First-principles data

Compound	Case	Theory	Remark	E_rel vs. AbA Ba stacking [meV per unit cell]	Interlayer distance between facing atomic planes [Å]
bilayer of boron phosphide on WSSe (S-W-Se from the bottom) midway between AbA Ba and AbA Cb stacking	site letters run upward, cations lowercase and anions uppercase, layers constrained to equal in-plane lattice constants	optB86b-vdW	not checked against measurements; sensitive to the choice of valence shells	-3.70	3.524